- amorphous Si₂N₂O functionalized with NH₂ at 1.7/nm², OH at 3.4/nm² and NH at 3.4/nm², reaction N-H* + Hf(MeCp)2Me(OMe) → N-Hf(MeCp)2Me* + MeOH (Hf(MeCp)2Me(OMe) = methoxo(methyl)bis(methylcyclopentadienyl)hafnium), 1.18 nm² cell: rev-vdW-DF2//r2SCAN+rVV10 (remark: r2SCAN+rVV10 missed its lab check on barriers; its edge-sharing tetrahedra may be unusually reactive; one patch of a glass that a learned potential made; the slab has a lower form) activation barrier (from the adsorbed state) 1.31 eV, transition-state energy (relative to the separated reactants) 0.27 eV